Computed values

Q: What does r2SCAN give for Mg2NiSn2 (I41/amd)?
A: The position of the reflectivity dip is 400 nm and the reflectance at the dip is 53 %.

Task: estimate the r²SCAN+rVV10 result for CeErSe3 (Cmcm).
Answer: mh* along a 4.2 m₀, hole mass along the b-axis 14 m₀ and hole mass parallel to the c-axis 28 m₀

Q: What does r2SCAN give for Pd9CuAl2 (P4/mmm)?
A: The reflectivity at 450 nm is 58 %, the reflectivity at 550 nm is 64 %, the reflectivity at 633 nm is 65 % and the reflectivity at 650 nm is 65 %.

Q: What does r2SCAN give for ScTi2Ru (Immm)?
A: The reflectivity at 450 nm is 50 %, the reflectivity at 550 nm is 58 %, the reflectivity at 633 nm is 58 % and the reflectivity at 650 nm is 58 %.